Computed values

[DD-PBE0 on HSE06 geometries] wurtzite AlN, Sb replacing N, charge +2, spin 1, about Cs symmetry, nucleus: Al with 4 N at 1.84 to 1.95 Å and 1 Al at 2.58 Å, 4.68 Å from the atom with the most spin, mean of 2 alike (remark: the sign means little, as η is near 1): e²qQ/h of ²⁷Al = -8.79 MHz
[PBEsol on HSE06 geometries] α-Al2O3, complex formed by C replacing Al and Si replacing Al, charge -1, spin 1/2, about C1 symmetry, nucleus: Al with 6 O at 1.83 to 2.10 Å, 3.13 Å from the atom with the most spin: e²qQ/h of ²⁷Al = 4.83 MHz, site spin magnetisation (Voronoi-cell integration) = 0.006 electrons